Simulation summary

HSE06-D3(BJ)//r2SCAN+rVV10 predicts that the reaction O-H* + Ru(acac)3 → O-Ru(acac)2* + Hacac (Ru(acac)3 = tris(acetylacetonato)ruthenium) at a full inhibitor layer of acetic acid (bound by AcOH + OH* → C2H3O2* + H2O; 3.4 per nm²), less one molecule per cell, on OH-terminated amorphous SiO2 (4.1 OH nm⁻²) (supercell area of 1.45 nm²) (remark: not checked against measurements; one patch of a glass that a learned potential made; the slab has a lower form; the top may be a constrained point on the way into the layer) has a transition-state energy (relative to the separated reactants) of 0.54 eV.

rev-vdW-DF2//r2SCAN+rVV10 gives the reaction HfCp(NMe2)3 → C11H22HfN3* + H* (by C-H scission; HfCp(NMe2)3 = (cyclopentadienyl)tris(dimethylamido)hafnium) at a full inhibitor layer of benzaldehyde (bound by benzaldehyde → C7H5O* + ½ H2; 2.0 per nm²), less one molecule per cell, on bare W(110) (1.48 nm² cell) (remark: not checked against measurements; an unconfirmed saddle) a transition-state energy (relative to the separated reactants) of -1.55 eV, an activation barrier (from the adsorbed state) of 0.47 eV and a shift of the transition-state energy by the inhibitor (inhibited less uninhibited surface, each at its best site) of 1.12 eV.

rev-vdW-DF2//r2SCAN+rVV10 gives the reaction Hf(NMe2)4 → Hf(NMe2)3* + NMe2* (Hf(NMe2)4 = tetrakis(dimethylamido)hafnium) at a full inhibitor layer of C6H6 (bound by C6H6 → C6H6*; 2.5 per nm²) on bare (0001) face of ruthenium (supercell area of 1.57 nm²) (remark: not checked against measurements; from a constrained structure, not a true saddle; includes a rearrangement of the surface; the inhibitors move aside, over an unknown barrier) a transition-state energy (relative to the separated reactants) of 1.13 eV, an activation barrier (from the adsorbed state) of 1.82 eV and a shift of the transition-state energy by the inhibitor (inhibited less uninhibited surface, each at its best site) of 3.69 eV.

r2SCAN+rVV10 predicts that the reaction [CH3O3S]* + Mo(CO)6 → [CH3O3S]Mo(CO)5* + CO at a full inhibitor layer of methanesulfonic acid (bound by MeSO3H + OH* → CH3SO3* + H2O; 3.6 per nm²), less one molecule per cell, on OH-terminated amorphous Al2O3 (7.2 OH nm⁻²) (supercell area of 1.11 nm²) (remark: not checked against measurements; one patch of a glass that a learned potential made; the slab has a lower form) has a transition-state energy (relative to the separated reactants) of 0.75 eV, an activation barrier (from the adsorbed state) of 1.50 eV, a reaction energy (from the separated reactants to the adsorbed products) of 0.27 eV and a reaction energy (from the separated reactants to the separated products) of 0.28 eV.

HSE06-D3(BJ)//r2SCAN+rVV10 gives the reaction N-H* + Ru(tmm)(CO)3 → N-Ru(CO)3(tmm·H)* (Ru(tmm)(CO)3 = tricarbonyl(trimethylenemethane)ruthenium) at a full inhibitor layer of benzenethiol (bound by PhSH + NH2* → C6H5S* + NH3; 3.4 per nm²) on non-crystalline Si3N4 with 4.3 surface NH2 and 4.3 surface NH per square nanometer (supercell area of 1.16 nm²) (remark: not checked against measurements; from a constrained structure, not a true saddle; its edge-sharing tetrahedra may be unusually reactive; one patch of a glass that a learned potential made; the slab has a lower form) a transition-state energy (relative to the separated reactants) of 3.70 eV, an activation barrier (from the adsorbed state) of 4.21 eV and a shift of the transition-state energy by the inhibitor (inhibited less uninhibited surface, each at its best site) of 3.35 eV.